Computed values

[DFT (r2SCAN)] Sn2C3Si3 (space group Pm): electronic density of states near the Fermi level (within about 0.2 eV) = 0.234 states/eV per atom
[vdW-DF2] NiIn2SnO6 (space group P-6m2), +1.2% biaxial strain in the (0001) plane: electronic density of states near the Fermi level (within about 0.2 eV) = 0.143 states/eV per atom
[PW91] rock-salt ScAs (space group Fm-3m): electronic density of states near the Fermi level (within about 0.2 eV) = 0.132 states/eV per atom
[DFT (PBEsol)] NiCd2ZnSe4 (space group Pm): electronic density of states near the Fermi level (within about 0.2 eV) = 0.436 states/eV per atom, spin polarization near the Fermi level = -60.41 %, highest spin magnetic moment among all atomic sites = 1.264 μB
[DFT (r2SCAN)] CdYPd (space group P6̄2m): electronic density of states near the Fermi level (within about 0.2 eV) = 0.702 states/eV per atom
[DFT (PBE)] PbCaTa₂O₆ (space group I4̄2m): electronic density of states near the Fermi level (within about 0.2 eV) = 0.348 states/eV per atom
[r2SCAN+rVV10] TiNi₅ (space group F4̄3m), on the lattice of ZrNi5: electronic density of states near the Fermi level (within about 0.2 eV) = 1.056 states/eV per atom
[DFT (r2SCAN)] Mn₂CoNi (space group P2/m), +1.2% biaxial strain in the (001) plane: electronic density of states near the Fermi level (within about 0.2 eV) = 1.589 states/eV per atom, average band velocity magnitude at EF = 2.602 10⁵ m/s